DFT results

* non-crystalline InGaZnO₄, O atom (bonded to 1 In and 2 Ga; 2.96 Å from the defect) at interstitial H (charge -1; as a hydroxyl; nearest metals Ga at 2.2 Å, Ga at 2.5 Å, Ga at 2.7 Å, Zn at 2.8 Å and In at 3.0 Å): r²SCAN (remark: not checked against measurements; a learned potential made the glass; metals trap two of the electrons, and in HSE06 such forms are almost never as stable as charge +1; includes a lasting rearrangement of the glass; without the cell's charged background, about 0.2 eV higher per unit of positive charge; with the core hole its sign may differ) initial-state O 1s core-level binding energy shift relative to the O average in the defect-free film 0.01 eV, O 1s binding energy shift in the initial-state approximation, relative to the same atom without the defect 0.10 eV